At the DFT (r2SCAN) level, an arsenic substitutional on silicon (As_Si) in beta-Si3N4 [P6_3/m, No. 176] (net spin 0 μB at charge +1 and 1 μB at charge 0) (remark: one charge is never the lowest (negative U); such values missed their lab check) shows an energy released on relaxing charge state +1 from the equilibrium geometry of charge state 0 to its own of 1.53 eV, a Huang–Rhys S of the final charge state +1 after a vertical transition at the geometry of charge state 0 of 25, an accepting-mode phonon energy ħΩ for charge state +1, along the +1/0 configuration coordinate of 56 meV, an energy released on relaxing charge state 0 from the equilibrium geometry of charge state +1 to its own of 1.36 eV, a Huang–Rhys S of the final charge state 0 after a vertical transition at the geometry of charge state +1 of 24 and an accepting-mode phonon energy ħΩ for charge state 0, along the +1/0 configuration coordinate of 51 meV.
At the HISS level, a phosphorus substitutional on hafnium (P_Hf) in monoclinic HfO2 (net spin 0 μB at charge +1 and 1 μB at charge 0, in a metastable form at charge +1) (remark: one charge is never the lowest (negative U); from an extrapolated curve; such values missed their lab check) shows an energy released on relaxing charge state 0 from the equilibrium geometry of charge state +1 to its own of 4.01 eV.
According to DD-r2SCAN, Pt on Hf's site in HfZrO4 [Pc] (net spin 1 μB at charge -5 and 0 μB at charge -6) (remark: it has rearranged away from the named sites; one charge is never the lowest (negative U); an unsure charge correction; such values missed their lab check) has an energy released on relaxing charge state -5 from the equilibrium geometry of charge state -6 to its own of 1.06 eV, a Huang–Rhys S of the final charge state -5 after a vertical transition at the geometry of charge state -6 of 36, an accepting-mode phonon energy ħΩ for charge state -5, along the -5/-6 configuration coordinate of 24 meV, an energy released on relaxing charge state -6 from the equilibrium geometry of charge state -5 to its own of 1.11 eV, a Huang–Rhys S of the final charge state -6 after a vertical transition at the geometry of charge state -5 of 38 and an accepting-mode phonon energy ħΩ for charge state -6, along the -5/-6 configuration coordinate of 24 meV.
At the DFT (r2SCAN) level, antisite gallium on the nitrogen sublattice (Ga_N) in wurtzite GaN (net spin 2 μB at charge +2 and 3 μB at charge +1) (remark: such values missed their lab check) shows an energy released on relaxing charge state +2 from the equilibrium geometry of charge state +1 to its own of 0.47 eV, a Huang–Rhys S of the final charge state +2 after a vertical transition at the geometry of charge state +1 of 15, an accepting-mode phonon energy ħΩ for charge state +2, along the +2/+1 configuration coordinate of 24 meV, an energy released on relaxing charge state +1 from the equilibrium geometry of charge state +2 to its own of 0.67 eV, a Huang–Rhys S of the final charge state +1 after a vertical transition at the geometry of charge state +2 of 18 and an accepting-mode phonon energy ħΩ for charge state +1, along the +2/+1 configuration coordinate of 32 meV.